First-principles data

Q: What does LAK on r2SCAN geometries give for a Ga atom (bonded to 4 O; 3.71 Å from the defect) at interstitial H (charge -1; as H on metal; nearest metals In at 1.7 Å, Ga at 3.1 Å, Ga at 3.5 Å, Zn at 3.7 Å and Ga at 3.7 Å) in amorphous InGaZnO4 of low density (5.24 g/cm³) (remark: such values missed their lab check; a learned potential made the glass; usually not the lowest form at this charge; the sign means little, as η is near 1)?
A: The C_Q(⁷¹Ga) is 28.9 MHz.